{"formula": "(101)-oriented α-cristobalite SiO2 with a single-silanol surface concentration of 4.9 × 10¹⁴ cm⁻²", "case": "surface O atom (bonded to Si, and to Si of the adsorbate; 0.1 Å above the adsorbate-free surface's top heavy atom) beside the adsorbed product of the step O-SiMe2(NMe2)* + N2O → O-SiMe(NMe2)(OMe)* + N2 (earlier: SiMe2(NMe2)2 binds at O-H and loses NMe2 as HNMe2), adsorbed at an areal density of 0.61/nm²", "xc": "r²SCAN ΔSCF on r²SCAN+rVV10 geometries", "remark": "its lab check passed, but had no case like this; the product may have lower forms", "O 1s BE (vs. E_vac of the adsorbate-free surface, one-point calibration to experiment) [eV]": 537.95, "O 1s core-level shift with respect to the substrate line [eV]": -0.02, "ΔBE_initial(O 1s) vs. substrate peak [eV]": 0.01, "O 1s core-level shift from the substrate line (final-state part only) [eV]": -0.03}